DFT results

CaPb₂SSnTe₃ (space group No. 6) by r2SCAN0 (remark: doubtful: it includes the strain energy of another functional's geometry) → mixing enthalpy with respect to P2/m CaPb₂SnTe₄ and P2/m CaPb₂SnS₄ 34.60 meV per atom